Calculations on a neutral Cd-on-Hg antisite in Cd<sub>2</sub>HgSeTe<sub>2</sub> [P3m1] (vs. pure elements, 24 atoms/cell) with MACE-MPA-0 (machine-learned potential) yield a formation energy of -0.61 eV. Calculations on a neutral vacant Ag site in AgCuAl [Imm2] (vs. pure elements, 27 atoms/cell) with PET-OMat-S (machine-learned potential) (remark: doubtful) yield a formation energy of 0.78 eV. Calculations on Cd<sub>2</sub>SSe [P-4m2] with r2SCAN meta-GGA yield a computed widest gap near the Fermi level of 1.232 eV and a computed gap between filled and empty levels of 1.232 eV. With DFT (PBEsol), we obtain for O at the S position in TaInS<sub>2</sub> [P3m1] (site fraction 1/18) a substitution energy of -1.57 eV. Calculations on rutile VO2 [P42/mnm] with DFT (PBEsol) yield a density of states within about 0.4 eV of the Fermi level of 0.538 states/eV per atom, a spin polarisation near the Fermi level of 71.45 % and a largest spin moment on one atom of 0.800 μB. With DFT (PBE), we obtain for the (100) surface of TeO3 [Pnma] (10.6 Å film) a mean distance to the nearest neighbour of 1.899 Å, a distance between the film's outermost nuclei of 11.18 Å and a shortest distance between two atoms of 1.780 Å. Calculations on the (110) facet of zincblende ZnSe [F-43m] (thickness t = 6.0 Å) with HSE06@PBE yield a computed smallest direct gap of 2.921 eV. Measurements on bulk ZnSe (cubic, F-43m) find a band gap of 2.8 eV. With DFT (PBEsol), we obtain for the (100) facet of In<sub>3</sub>GaTe<sub>2</sub>Se<sub>2</sub> [C2] (thickness t = 8.1 Å) (remark: doubtful: the cells may differ in a second way, such as a distortion that only some of them made, so their differences needn't come from the stated change) an electron affinity of 4.50 eV. With HSE03, we obtain for the (010) facet of Pb<sub>5</sub>SSe<sub>2</sub>Te<sub>2</sub> [R3m] (thickness t = 8.8 Å) a computed band gap of 1.39 eV. Calculations on GeC<sub>2</sub>Si<sub>5</sub> [Amm2] with r2SCAN meta-GGA yield a density of states within about 0.4 eV of the Fermi level of 0.145 states/eV per atom. With DFT (PBE), we obtain for a (100) surface slab of MgZnF<sub>4</sub> (~13 Å thick ({110} of the parent tetragonal lattice), outermost F replaced by Br) a mean distance to the nearest neighbour of 2.072 Å, a height between the outermost atoms of 14.36 Å and a distance from a replaced site to the nearest atom of the rest of the film of 2.515 Å. With DFT (PBEsol), we obtain for In<sub>2</sub>GaAlO<sub>6</sub> [R3] a formation energy of -2.07 eV/atom.